Calculated properties

r²SCAN run on InZnON (Pca2_1) finished: phonon free energy F_ph(50 K) = 59 meV atom⁻¹, phonon free energy F_ph(100 K) = 57 meV atom⁻¹, phonon free energy F_ph(200 K) = 46 meV atom⁻¹, phonon free energy F_ph(298 K) = 26 meV atom⁻¹, phonon free energy F_ph(600 K) = -71 meV atom⁻¹, phonon free energy F_ph(1000 K) = -255 meV atom⁻¹
r²SCAN run on PdIrB (Fdd2) finished: phonon free energy F_ph(50 K) = 48 meV atom⁻¹, phonon free energy F_ph(100 K) = 44 meV atom⁻¹, phonon free energy F_ph(200 K) = 29 meV atom⁻¹, phonon free energy F_ph(298 K) = 4 meV atom⁻¹, phonon free energy F_ph(600 K) = -111 meV atom⁻¹, phonon free energy F_ph(1000 K) = -321 meV atom⁻¹
r2SCAN+rVV10 run on MoWSeS3 (P3m1) finished: phonon free energy F_ph(50 K) = 49 meV atom⁻¹, phonon free energy F_ph(100 K) = 48 meV atom⁻¹, phonon free energy F_ph(200 K) = 36 meV atom⁻¹, phonon free energy F_ph(298 K) = 16 meV atom⁻¹, phonon free energy F_ph(600 K) = -85 meV atom⁻¹, phonon free energy F_ph(1000 K) = -276 meV atom⁻¹
r²SCAN run on Rh4GaLiO8 (F-43m) finished: phonon free energy F_ph(50 K) = 74 meV atom⁻¹, phonon free energy F_ph(100 K) = 73 meV atom⁻¹, phonon free energy F_ph(200 K) = 67 meV atom⁻¹, phonon free energy F_ph(298 K) = 55 meV atom⁻¹, phonon free energy F_ph(600 K) = -18 meV atom⁻¹, phonon free energy F_ph(1000 K) = -169 meV atom⁻¹
r2SCAN+U run on VSnO2 (C2/m) finished: phonon free energy F_ph(50 K) = 55 meV atom⁻¹, phonon free energy F_ph(100 K) = 52 meV atom⁻¹, phonon free energy F_ph(200 K) = 40 meV atom⁻¹, phonon free energy F_ph(298 K) = 20 meV atom⁻¹, phonon free energy F_ph(600 K) = -79 meV atom⁻¹, phonon free energy F_ph(1000 K) = -268 meV atom⁻¹
r²SCAN run on MgN2O6 (Pa-3) finished: phonon free energy F_ph(50 K) = 108 meV atom⁻¹, phonon free energy F_ph(100 K) = 106 meV atom⁻¹, phonon free energy F_ph(200 K) = 97 meV atom⁻¹, phonon free energy F_ph(298 K) = 82 meV atom⁻¹, phonon free energy F_ph(600 K) = 6 meV atom⁻¹, phonon free energy F_ph(1000 K) = -142 meV atom⁻¹
r²SCAN run on Ca3Ti2O7 (Cmc21) finished: phonon free energy F_ph(50 K) = 63 meV atom⁻¹, phonon free energy F_ph(100 K) = 62 meV atom⁻¹, phonon free energy F_ph(200 K) = 53 meV atom⁻¹, phonon free energy F_ph(298 K) = 37 meV atom⁻¹, phonon free energy F_ph(600 K) = -49 meV atom⁻¹, phonon free energy F_ph(1000 K) = -219 meV atom⁻¹
r²SCAN run on Hf3O3N2 (Cmcm) finished: phonon free energy F_ph(50 K) = 68 meV atom⁻¹, phonon free energy F_ph(100 K) = 66 meV atom⁻¹, phonon free energy F_ph(200 K) = 57 meV atom⁻¹, phonon free energy F_ph(298 K) = 40 meV atom⁻¹, phonon free energy F_ph(600 K) = -47 meV atom⁻¹, phonon free energy F_ph(1000 K) = -218 meV atom⁻¹
r²SCAN run on Zn2OS (I-42d) finished: phonon free energy F_ph(50 K) = 48 meV atom⁻¹, phonon free energy F_ph(100 K) = 46 meV atom⁻¹, phonon free energy F_ph(200 K) = 32 meV atom⁻¹, phonon free energy F_ph(298 K) = 10 meV atom⁻¹, phonon free energy F_ph(600 K) = -98 meV atom⁻¹, phonon free energy F_ph(1000 K) = -298 meV atom⁻¹
r²SCAN run on CuGa3P2Se2 (P-4m2) finished: phonon free energy F_ph(50 K) = 37 meV atom⁻¹, phonon free energy F_ph(100 K) = 34 meV atom⁻¹, phonon free energy F_ph(200 K) = 17 meV atom⁻¹, phonon free energy F_ph(298 K) = -10 meV atom⁻¹, phonon free energy F_ph(600 K) = -135 meV atom⁻¹, phonon free energy F_ph(1000 K) = -360 meV atom⁻¹
r²SCAN run on BaO4 (P2_1/c) finished: phonon free energy F_ph(50 K) = 53 meV atom⁻¹, phonon free energy F_ph(100 K) = 49 meV atom⁻¹, phonon free energy F_ph(200 K) = 30 meV atom⁻¹, phonon free energy F_ph(298 K) = 1 meV atom⁻¹, phonon free energy F_ph(600 K) = -125 meV atom⁻¹, phonon free energy F_ph(1000 K) = -348 meV atom⁻¹
r2SCAN+rVV10 run on Rb2AgNbSe4 (Fddd) finished: phonon free energy F_ph(50 K) = 21 meV atom⁻¹, phonon free energy F_ph(100 K) = 13 meV atom⁻¹, phonon free energy F_ph(200 K) = -17 meV atom⁻¹, phonon free energy F_ph(298 K) = -59 meV atom⁻¹, phonon free energy F_ph(600 K) = -229 meV atom⁻¹, phonon free energy F_ph(1000 K) = -515 meV atom⁻¹
r2SCAN+rVV10 run on SmRbSe2 (R-3m) finished: phonon free energy F_ph(50 K) = 20 meV atom⁻¹, phonon free energy F_ph(100 K) = 13 meV atom⁻¹, phonon free energy F_ph(200 K) = -14 meV atom⁻¹, phonon free energy F_ph(298 K) = -53 meV atom⁻¹, phonon free energy F_ph(600 K) = -216 meV atom⁻¹, phonon free energy F_ph(1000 K) = -493 meV atom⁻¹
r2SCAN+U run on Mn3Zn2O8 (C2/m) finished: phonon free energy F_ph(50 K) = 75 meV atom⁻¹, phonon free energy F_ph(100 K) = 74 meV atom⁻¹, phonon free energy F_ph(200 K) = 68 meV atom⁻¹, phonon free energy F_ph(298 K) = 55 meV atom⁻¹, phonon free energy F_ph(600 K) = -19 meV atom⁻¹, phonon free energy F_ph(1000 K) = -171 meV atom⁻¹
r²SCAN run on V2Cu3O8 (P2_1/c) finished: phonon free energy F_ph(50 K) = 70 meV atom⁻¹, phonon free energy F_ph(100 K) = 69 meV atom⁻¹, phonon free energy F_ph(200 K) = 60 meV atom⁻¹, phonon free energy F_ph(298 K) = 43 meV atom⁻¹, phonon free energy F_ph(600 K) = -43 meV atom⁻¹, phonon free energy F_ph(1000 K) = -211 meV atom⁻¹
r2SCAN+U run on Ni2SiP4O14 (C2/c) finished: phonon free energy F_ph(50 K) = 99 meV atom⁻¹, phonon free energy F_ph(100 K) = 98 meV atom⁻¹, phonon free energy F_ph(200 K) = 91 meV atom⁻¹, phonon free energy F_ph(298 K) = 79 meV atom⁻¹, phonon free energy F_ph(600 K) = 10 meV atom⁻¹, phonon free energy F_ph(1000 K) = -131 meV atom⁻¹
r²SCAN run on LaCaNaH6 (P3) finished: phonon free energy F_ph(50 K) = 113 meV atom⁻¹, phonon free energy F_ph(100 K) = 111 meV atom⁻¹, phonon free energy F_ph(200 K) = 104 meV atom⁻¹, phonon free energy F_ph(298 K) = 91 meV atom⁻¹, phonon free energy F_ph(600 K) = 26 meV atom⁻¹, phonon free energy F_ph(1000 K) = -107 meV atom⁻¹
r2SCAN+U run on Sr2CoSe3O9 (P-1) finished: phonon free energy F_ph(50 K) = 61 meV atom⁻¹, phonon free energy F_ph(100 K) = 58 meV atom⁻¹, phonon free energy F_ph(200 K) = 45 meV atom⁻¹, phonon free energy F_ph(298 K) = 24 meV atom⁻¹, phonon free energy F_ph(600 K) = -77 meV atom⁻¹, phonon free energy F_ph(1000 K) = -267 meV atom⁻¹
r²SCAN run on NiAs-type BaO (P63/mmc) finished: phonon free energy F_ph(50 K) = 32 meV atom⁻¹, phonon free energy F_ph(100 K) = 28 meV atom⁻¹, phonon free energy F_ph(200 K) = 8 meV atom⁻¹, phonon free energy F_ph(298 K) = -22 meV atom⁻¹, phonon free energy F_ph(600 K) = -157 meV atom⁻¹, phonon free energy F_ph(1000 K) = -395 meV atom⁻¹
r²SCAN run on triclinic Al11Mn4 finished: phonon free energy F_ph(50 K) = 48 meV atom⁻¹, phonon free energy F_ph(100 K) = 47 meV atom⁻¹, phonon free energy F_ph(200 K) = 37 meV atom⁻¹, phonon free energy F_ph(298 K) = 18 meV atom⁻¹, phonon free energy F_ph(600 K) = -81 meV atom⁻¹, phonon free energy F_ph(1000 K) = -271 meV atom⁻¹
r²SCAN run on InY2SbO7 (Imma) finished: phonon free energy F_ph(50 K) = 64 meV atom⁻¹, phonon free energy F_ph(100 K) = 63 meV atom⁻¹, phonon free energy F_ph(200 K) = 53 meV atom⁻¹, phonon free energy F_ph(298 K) = 36 meV atom⁻¹, phonon free energy F_ph(600 K) = -53 meV atom⁻¹, phonon free energy F_ph(1000 K) = -226 meV atom⁻¹
r2SCAN+rVV10 run on Tl3AsS3 (R3m) finished: phonon free energy F_ph(50 K) = 20 meV atom⁻¹, phonon free energy F_ph(100 K) = 11 meV atom⁻¹, phonon free energy F_ph(200 K) = -22 meV atom⁻¹, phonon free energy F_ph(298 K) = -66 meV atom⁻¹, phonon free energy F_ph(600 K) = -244 meV atom⁻¹, phonon free energy F_ph(1000 K) = -539 meV atom⁻¹
r2SCAN+rVV10 run on Cs2PbCl6 (Fm-3m) finished: phonon free energy F_ph(50 K) = 22 meV atom⁻¹, phonon free energy F_ph(100 K) = 14 meV atom⁻¹, phonon free energy F_ph(200 K) = -14 meV atom⁻¹, phonon free energy F_ph(298 K) = -53 meV atom⁻¹, phonon free energy F_ph(600 K) = -219 meV atom⁻¹, phonon free energy F_ph(1000 K) = -497 meV atom⁻¹
r2SCAN+rVV10 run on In3SbS2 (Pmn2_1) finished: phonon free energy F_ph(50 K) = 20 meV atom⁻¹, phonon free energy F_ph(100 K) = 13 meV atom⁻¹, phonon free energy F_ph(200 K) = -15 meV atom⁻¹, phonon free energy F_ph(298 K) = -55 meV atom⁻¹, phonon free energy F_ph(600 K) = -221 meV atom⁻¹, phonon free energy F_ph(1000 K) = -501 meV atom⁻¹
r2SCAN+U+rVV10 run on V2Rb3Br9 (P6_3/mmc) finished: phonon free energy F_ph(50 K) = 18 meV atom⁻¹, phonon free energy F_ph(100 K) = 9 meV atom⁻¹, phonon free energy F_ph(200 K) = -22 meV atom⁻¹, phonon free energy F_ph(298 K) = -65 meV atom⁻¹, phonon free energy F_ph(600 K) = -242 meV atom⁻¹, phonon free energy F_ph(1000 K) = -536 meV atom⁻¹
r²SCAN run on Pr4Na5Ge4O16F (I-4) finished: phonon free energy F_ph(50 K) = 59 meV atom⁻¹, phonon free energy F_ph(100 K) = 57 meV atom⁻¹, phonon free energy F_ph(200 K) = 45 meV atom⁻¹, phonon free energy F_ph(298 K) = 25 meV atom⁻¹, phonon free energy F_ph(600 K) = -74 meV atom⁻¹, phonon free energy F_ph(1000 K) = -262 meV atom⁻¹
r²SCAN run on L12 Ir3Zr (Pm-3m) finished: phonon free energy F_ph(50 K) = 28 meV atom⁻¹, phonon free energy F_ph(100 K) = 24 meV atom⁻¹, phonon free energy F_ph(200 K) = 5 meV atom⁻¹, phonon free energy F_ph(298 K) = -26 meV atom⁻¹, phonon free energy F_ph(600 K) = -164 meV atom⁻¹, phonon free energy F_ph(1000 K) = -406 meV atom⁻¹
r²SCAN run on Er3LaS6 (P2_1/m) finished: phonon free energy F_ph(50 K) = 34 meV atom⁻¹, phonon free energy F_ph(100 K) = 30 meV atom⁻¹, phonon free energy F_ph(200 K) = 12 meV atom⁻¹, phonon free energy F_ph(298 K) = -17 meV atom⁻¹, phonon free energy F_ph(600 K) = -146 meV atom⁻¹, phonon free energy F_ph(1000 K) = -377 meV atom⁻¹
r²SCAN run on Cs2AlP3O10 (P21/c) finished: phonon free energy F_ph(50 K) = 89 meV atom⁻¹, phonon free energy F_ph(100 K) = 87 meV atom⁻¹, phonon free energy F_ph(200 K) = 76 meV atom⁻¹, phonon free energy F_ph(298 K) = 59 meV atom⁻¹, phonon free energy F_ph(600 K) = -26 meV atom⁻¹, phonon free energy F_ph(1000 K) = -189 meV atom⁻¹
r2SCAN+rVV10 run on AlPSe3S (P1) finished: phonon free energy F_ph(50 K) = 41 meV atom⁻¹, phonon free energy F_ph(100 K) = 37 meV atom⁻¹, phonon free energy F_ph(200 K) = 20 meV atom⁻¹, phonon free energy F_ph(298 K) = -8 meV atom⁻¹, phonon free energy F_ph(600 K) = -132 meV atom⁻¹, phonon free energy F_ph(1000 K) = -356 meV atom⁻¹
r²SCAN run on Ni2TbGe2 (I4/mmm) finished: phonon free energy F_ph(50 K) = 30 meV atom⁻¹, phonon free energy F_ph(100 K) = 25 meV atom⁻¹, phonon free energy F_ph(200 K) = 5 meV atom⁻¹, phonon free energy F_ph(298 K) = -26 meV atom⁻¹, phonon free energy F_ph(600 K) = -164 meV atom⁻¹, phonon free energy F_ph(1000 K) = -406 meV atom⁻¹
r²SCAN run on CaTe2O5 (P21/c) finished: phonon free energy F_ph(50 K) = 61 meV atom⁻¹, phonon free energy F_ph(100 K) = 58 meV atom⁻¹, phonon free energy F_ph(200 K) = 46 meV atom⁻¹, phonon free energy F_ph(298 K) = 25 meV atom⁻¹, phonon free energy F_ph(600 K) = -74 meV atom⁻¹, phonon free energy F_ph(1000 K) = -262 meV atom⁻¹